Simulation summary

α-quartz SiO2 (P3221), S on O's site next to interstitial Cu, charge 0, spin 1/2, about C1 symmetry
functional: r2SCAN on HSE06 geometries
remark: this charge is never the stable one
net spin on all the Cu atoms: 0.32 electrons
net spin on all the O atoms: 0.24 electrons
net spin on all the S atoms: 0.23 electrons
net spin on all the Si atoms: 0.20 electrons